Task: estimate the r2SCAN meta-GGA result for orthorhombic BiPtRhIrO₆ in Cccm, #66.
Answer: theoretical density 10.94 g/cc, signed distance to the hull of all other phases (positive above) 34 meV atom⁻¹, cohesive energy (E_coh) 4.69 eV/atom and D(E_F) 0.34 per eV per atom

Task: estimate the r²SCAN+rVV10 result for triclinic NbRuS₄ in P-1, #2.
Answer: cell volume per atom 19.1 Å^3/atom

Q: What does r²SCAN+U give for triclinic Ni₃V₂O₆ in P-1, #2?
A: The cell volume per atom is 9.9 Å^3/atom.

Q: What does r2SCAN meta-GGA give for Cu2Mn3Se4 in P-43m?
A: The net magnetic moment μ is 0.00 μB per atom.

Task: estimate the r²SCAN+rVV10 result for monoclinic Ti₂CO₂ in C2/m, #12.
Answer: cell volume per atom 11.5 Å^3/atom

Task: estimate the r2SCAN meta-GGA result for hexagonal Er₂Fe₆Co₆P₇(10-10) in P-6, #174.
Answer: surface energy 1.83 J/m2

Task: estimate the r2SCAN meta-GGA result for monoclinic YScAl₂O₆ in C2/c, #15.
Answer: shear elastic modulus 77 GPa and Young's modulus 196 GPa

Q: What does r2SCAN meta-GGA give for Fe2PdAg in R-3m (remark: the magnetic order is undecided)?
A: The net magnetic moment μ is 1.53 μB per atom.

Q: What does r2SCAN meta-GGA give for the (010) surface of Mg2Ni2H in Cmce (no spin)?
A: The vacuum work function is 3.91 eV.

Task: estimate the r2SCAN meta-GGA result for rhombohedral CaPd₆TiSe₂S₆(12-32) in R-3, #148.
Answer: vacuum work function 5.13 eV

Task: estimate the r²SCAN+rVV10 result for YNbPd2Se5 in P1.
Answer: highest magnetic moment on any atom 0.19 μ_B, μ_0M_s 0.01 T and modulus of the electron spin polarization P(E_F) 16 %

Q: What does r²SCAN+rVV10 give for Cu5AlO3S in P-3m1?
A: The cell volume per atom is 12.6 Å^3/atom.